Computed values

1. amorphous InGaZnO4 (cooled at 270 K/ps), Zn atom (bonded to 3 O at 1.85 to 1.96 Å), defect-free, quenched sample 2: r²SCAN (remark: such values missed their lab check; a learned potential made the glass) C_Q(⁶⁷Zn) 53.2 MHz, η_Q 0.43